DFT-r2SCAN gives BiSnLa (space group P4/nmm, No. 129) a mean atomic volume of 31.9 Å^3/atom.
r²SCAN+rVV10 gives Ag₃Pd₂Y₃ (space group P-62m, No. 189) a shear elastic modulus of 31 GPa and a modulus of elasticity in tension of 84 GPa.
r²SCAN+rVV10 predicts that BiSc3S6 (space group P21/m) has a formation energy per atom of -1.74 eV atom⁻¹.
r²SCAN+rVV10 gives NbTeSe (space group R3m, No. 160) an elongation ratio of the Wulff shape of 1, a flatness of the equilibrium crystal shape of 4.09, an area fraction of the dominant facet family in the Wulff shape of 59 %, an area-weighted mean surface energy from the Wulff construction of 0.432 J/m², a formation energy ΔEf for a 5 nm crystallite of -0.656 eV atom⁻¹ and a Wulff crystal sphericity of 0.69.
DFT-r2SCAN predicts that BaZnSe₂O₆ (space group P2₁/c, No. 14) has a crystallographic density Dx of 4.29 g/cm3, an energy relative to the most stable decomposition products of 39 meV per atom and a cohesion energy of 4.15 eV atom⁻¹.
a learned potential, harmonic, on a structure that the potential relaxed and DFT didn't gives orthorhombic lanthanum yttrium oxide (space group Pnma, No. 62) a lowest zone-center optical phonon frequency (MLIP, imaginary shown as negative) of 73 1/cm, a highest zone-centre mode wavenumber from an ML force field neglecting LO/TO splitting of 621 1/cm, a MLIP-predicted frequency of the softest cell-doubling mode (negative for an unstable mode) of -7 1/cm and an upper limit of the phonon spectrum predicted by an ML potential of 621 1/cm.
r²SCAN+rVV10 predicts that HgAg₂SiTe₄ (001) (space group I-42m, No. 121) has a specific surface energy of 0.34 J/m².
r²SCAN+rVV10 gives HgBa₂I₆ (space group P2₁/c, No. 14) a crystallographic density Dx of 5.58 g/cm3, an energy relative to the most stable decomposition products of 14 meV per atom and a cohesion energy of 3.04 eV atom⁻¹.
r²SCAN+rVV10 gives Ni5Pt4 (space group I4/mmm) a net magnetization of 0.65 μ_B/atom.
DFT-r2SCAN predicts that Ru₂ThB₂ (111) (space group Fddd, No. 70) has a vacuum work function of 3.13 eV.
DFT-r2SCAN gives NbTa₃S₆ (space group P6₃22, No. 182) a formation energy per atom of -1.28 eV atom⁻¹.
r²SCAN+rVV10 predicts that CdHgMg₂S₄ (space group I-4, No. 82) has a formation energy per atom of -1.06 eV atom⁻¹.
DFT-HSE06 predicts that Ta₄Sr₅O₁₅ (space group P-3m1, No. 164) has a calculated minimum direct energy gap of 4.61 eV, a crystallographic density Dx of 7.27 g/cm3 and an energy relative to the most stable decomposition products of 15 meV per atom. In experiments on Ta4Sr5O15 (P-3m1), the band gap is 4.75 eV (hexagonal, powder).
DFT-r2SCAN predicts that HgTh₂ (111) (space group I4/mcm, No. 140) has a vacuum work function of 3.32 eV.
DFT-r2SCAN gives CuRh₄Sc₃ (space group R-3m, No. 166) a crystallographic density Dx of 8.21 g/cm3, an energy relative to the most stable decomposition products of -3 meV per atom, a cohesion energy of 5.56 eV atom⁻¹ and a total DOS at the Fermi energy of 0.39 per eV per atom.
DFT-HSE06 predicts that ilmenite NaSbO3 (space group R-3) has a calculated minimum direct energy gap of 4.86 eV and a calculated fundamental gap including spin–orbit effects of 4.69 eV. As measured, it has a band gap of 3.6 eV (ilmenite).